CdS2O3·2H2O (P21/c) by r2SCAN+rVV10 => calculated E$_g$ 3.89 eV
calcium zinc oxide Ca$_4$ZnO$_5$ (R$\bar{3}$m) by r2SCANh => calculated E$_g$ 4.79 eV